Computed values

## wurtzite gallium nitride(11-20) surface, thickness t = 4.8 Å
PBEsol results
γ_surf: 1.96 J/m2

## monoclinic ordered CdAl1.5Ga0.5S4 [C2, #5]
r2SCAN results
atomic volume: 22.7 Å^3/atom

## beta-W-type InNb3
PW91 results
DOS within ~0.4 eV of EF: 1.360 states/eV per atom

## trigonal InScYN3(11-20) surface [P3m1, #156], thickness t = 10.0 Å
PBEsol results
ionization potential: 3.72 eV

## trigonal HfSiC2 [P3m1, #156], neutral Si monovacancy (site 2 of 3), 36-atom supercell
PBE results
cell spin magnetic moment: 0.012 μB
maximum site-projected spin moment: 0.001 μB

## tellurium-I, neutral vacancy, 27-atom supercell
rev-vdW-DF2 results
mean radial shift ⟨Δr⟩ of the defect's first neighbours (negative if inward): -0.394 angstrom
largest displacement of a host atom: 0.414 angstrom

## orthorhombic TiGeO4 [Cmmm, #65]
revPBE results
remark: doubtful: it includes the strain energy of another functional's geometry
formation energy from the elements: -2.12 eV atom⁻¹

## monoclinic ordered WS0.5SeTe0.5 [Cm, #8]
r2SCAN+D3(BJ) results
calculated Eg (direct): 1.361 eV

## Li2NbBiO6 [R-3], (11-20) surface, 5.2 Å film
HSE03 results
electron affinity χ: 5.28 eV

## ZrTi2FeNi2 [P21/m], (010) surface, 4.1 Å film
PBEsol results
remark: doubtful
nearest-neighbor distance averaged over all atoms: 2.345 angstrom
extent of the slab's atomic coordinates along the surface normal: 2.337 angstrom
shortest interatomic distance: 2.244 angstrom

## trigonal Ag2BaS2(11-20) surface [P-3m1, #164], thickness t = 4.3 Å
PBEsol results
γ_surf: 0.44 J/m2

## Ag4AuBi [C2]
LDA results
DOS within ~0.4 eV of EF: 0.308 states/eV per atom
formation energy referenced to the R32 phases of Au5Bi and Ag5Bi: -22.17 meV per atom